According to r2SCAN+rVV10, BaTh2TeSe4 [Pmc21] has a mass fraction released as Se in the first step of 4.3 %. According to r2SCAN+rVV10, Ba2LaInSe5 [Cmc21] has a mass fraction released as Se in the first step of 5.1 %. At the r²SCAN level, LiSr4AsSe3 [P3m1] shows a mass fraction released as Se in the first step of 35.4 %.